Computed values

Task: estimate the PBEsol (partly with r2SCAN force constants) + T-matrix and Boltzmann transport result for P substituting for O (P(O)) in ZnInGaO4 (R3m, No. 160) (1 × 10²⁰ cm⁻³ defects in charge state +1, phosphorus relaxed away from the oxygen site surrounded by 3 Ga and 1 Zn, ordered structural model, phonon scattering by carriers ignored) (remark: the same calculation in r2SCAN missed its lab check on dopants that give free carriers; the defect's scattering is probably a little low; the real, disordered material conducts heat much less well).
Answer: mean phonon-defect scattering rate (0.5 THz) 0.066 ns⁻¹ and mean phonon-defect scattering rate (1 THz) 1.2 ns⁻¹